First-principles data

* O_i in amorphous InGaZnO4, at a site where it rests at charge 0 as a peroxide ion, with O bonded to Ga at 1.98 Å, Zn at 2.23 Å, In at 2.25 Å, and O bonded to Ga at 1.97 Å, Zn at 2.43 Å: HSE (remark: a learned potential made the glass; not checked against measurements, and a related check on crystals missed; the RPA puts such levels lower in energy; one site in one model) charge-state transition level (0/-2) under the CBM 1.35 eV
* Ti(CH3)F3* + H* -> TiF3* + CH4* step on the Al-terminated Al3Ti(110) slab: rev-vdW-DF2 (remark: this method puts whole depositions too far uphill) ΔE_r (each adsorbed species calculated separately) 0.14 eV
* SO2 adsorbed on Si(111), with one H on each top Si atom, coverage 0.87 per nm², intact: rev-vdW-DF2//r2SCAN+rVV10 (remark: not checked against measurements) E_ads (negative for stable adsorption) -0.18 eV
* regular near-interface Si–Si bond in SiO2/Si(001) model 2, 0.7 Å into the Si from interface 1, at a site bonded to 1 O + 3 Si, Fermi level at the VBM of Si: HSE (remark: one site in one model; not checked against measurements) formation energy relative to the as-built neutral site at charge 0 0.00 eV
* a-TiO2 with a surface OH coverage of 4.1 per nm², reaction O-H* + HfCp(OMe)3 → O-Hf(C5H5)(OMe)2* + MeOH (HfCp(OMe)3 = (cyclopentadienyl)trimethoxohafnium), lateral cell area 1.46 nm², under 10 Pa of gas: transition-state theory on r2SCAN+rVV10 (remark: this method missed its lab check on sticking probabilities; one patch of a glass that a learned potential made; with estimated vibrations) log10 of the net rate per site in s⁻¹ at 150 °C, ignoring competing reactions 3.8, log10 of the net rate per site in s⁻¹ at 250 °C, ignoring competing reactions 4.1, log10 of the net rate per site in s⁻¹ at 350 °C, ignoring competing reactions 4.1, log10 of the net rate per site in s⁻¹ at 450 °C, ignoring competing reactions 4.0
* a-SiO2 with a surface OH coverage of 4.1 per nm², reaction [C6H4N3]* + RuO4 → [C6H4N3]O2RuO2* at a full inhibitor layer of benzotriazole (bound by benzotriazole + OH* → C6H4N3* + H2O; 2.1 per nm²), less one molecule per cell,, lateral cell area 1.45 nm², under 10 Pa of gas: transition-state theory on HSE06-D3(BJ)//r2SCAN+rVV10 (remark: not checked against measurements; a higher saddle may lie on the way; an unconfirmed saddle; one patch of a glass that a learned potential made; the product can fall back, so it assumes a further step that takes 1 s; the reference layer relaxed to a lower form; the slab has a lower form; with estimated vibrations) log10 of the net rate per site in s⁻¹ at 150 °C, ignoring competing reactions -2.4, log10 of the net rate per site in s⁻¹ at 250 °C, ignoring competing reactions -1.9, log10 of the net rate per site in s⁻¹ at 350 °C, ignoring competing reactions -1.5
* wurtzite GaN [P63mc], interstitial Zn: r2SCAN with HSE06 band edges (remark: a lower state may be missing; a charge may not be stable; the host's gap may be too narrow) charge-state transition level (+2/0) referenced to the VBM 3.08 eV, charge-state transition level (+2/0) under the CBM 0.13 eV
* Al in place of one Si atom 0.3 Å below the Si-terminated C49-TiSi2(021) surface, axes a < c < b: rev-vdW-DF2 (remark: the real surface would probably be partly covered by its own adatoms) height of the aluminum atom over the uppermost atoms of the pristine surface -0.10 angstrom, Al off-centering distance 0.19 angstrom, Al–Si NN distance 2.60 angstrom, Al–Ti NN distance 2.82 angstrom, Bader charge on Al 0.45 e, Δr_max (host atoms) 0.11 angstrom
* bare (110) face of molybdenum, reaction Mo(NtBu)2(NMe2)2 → Mo(NtBu)2(NMe2)* + NMe2* (Mo(NtBu)2(NMe2)2 = bis(tert-butylimido)bis(dimethylamido)molybdenum) at a full inhibitor layer of pyridine (bound by pyridine → C5H4N* + ½ H2; 4.6 per nm²), lateral cell area 1.54 nm², under 10 Pa of gas: transition-state theory on rev-vdW-DF2//r2SCAN+rVV10 (remark: not checked against measurements; from a constrained structure, not a true saddle; the final products' energy is unknown; with estimated vibrations) log10 of the net rate per site in s⁻¹ at 150 °C, ignoring competing reactions -52.9, log10 of the net rate per site in s⁻¹ at 250 °C, ignoring competing reactions -44.2, log10 of the net rate per site in s⁻¹ at 350 °C, ignoring competing reactions -38.3
* the aqueous cleavage of the Si-Si bond of SiH2(SiH3)-SiH3 (a cluster model of silicon) by HF with H3O⁺, 3 further explicit waters, etchant at 1 mol/L, its parts already together, direct path with no adduct: DLPNO-CCSD(T)/CBS//B3LYP-D4 plus ωB97M-V/SMD solvation (remark: this method missed its lab check; the change with temperature is unreliable) log10(k_Eyring/s⁻¹) per bond at 80 °C with 1 mol/L pre-associated etchant -10.9
* HfO2 in the polar orthorhombic Pca2_1 structure with Al replacing 6.25% and Ti replacing 3.12% of the cations, charge-balanced by vacancies on 1.56% of the O sites, fully relaxed, one Hf29Al2TiO63 SQS, uniform shift-across (SA) switching path through Pbcm, O passing through the cation planes: HSE06 on r2SCAN+rVV10 geometries calculated E_g (at the transition state) 4.80 eV
* gas-phase reaction GaH2(NEt2) → GaH3 + EtN=CHMe: CCSD(T)//PBE0-D3(BJ) (remark: not checked against measurements) reaction enthalpy at 298 K 128.9 kJ mol⁻¹
* a-Si3N4 with an areal density of 4.3 per nm² for NH2 and 4.3 per nm² for NH, reaction [C2H2N3]* + HfCp(NMe2)3 → NMe2* + [C2H2N3]Hf(C5H5)(NMe2)2 (HfCp(NMe2)3 = (cyclopentadienyl)tris(dimethylamido)hafnium) at a full inhibitor layer of 1,2,4-triazole (bound by triazole + NH2* → C2H2N3* + NH3; 3.4 per nm²), less one molecule per cell,, 1.16 nm² surface unit cell: optB88-vdW//r2SCAN+rVV10 (remark: not checked against measurements; a lower path may exist; its edge-sharing tetrahedra may be unusually reactive; one patch of a glass that a learned potential made; the slab has a lower form) E_TS relative to the separated reactants 0.84 eV, transition-state energy relative to the adsorbed state 2.27 eV
* AlN(0001) with 3/4 ML NH2 and 1/4 ML NH3 on the top-layer Al atoms, butanethiol adsorbed, lateral cell area 1.00 nm², under 10 Pa of gas: transition-state theory on r2SCAN+rVV10 (remark: not checked against measurements; the polar slab has an unscreened field) lg θ_eq for molecular adsorption at 250 °C, with no reactions considered -8.4
* bare (0001) face of ruthenium, reaction [C6H5N]H* + Ta(NMe2)5 → [C6H5N]Ta(NMe2)4* + HNMe2 (Ta(NMe2)5 = pentakis(dimethylamido)tantalum) at a full inhibitor layer of aniline (bound by aniline → C6H6N* + ½ H2; 1.9 per nm²), 1.57 nm² surface unit cell: rev-vdW-DF2//r2SCAN+rVV10 (remark: not checked against measurements) E_TS relative to the separated reactants 0.28 eV, transition-state energy relative to the adsorbed state 1.19 eV, ΔE_rxn (separated reactants → adsorbed products) -0.33 eV, reaction energy between isolated reactants and isolated products -0.22 eV
* gas-phase reaction Al(CH3)F2 → AlF + CH3F: ωB97M-V//PBE0-D3(BJ) (remark: this method missed its lab check on main-group barriers; the program warned about an electronic state) ΔH‡ at 298 K for one step 430.5 kJ mol⁻¹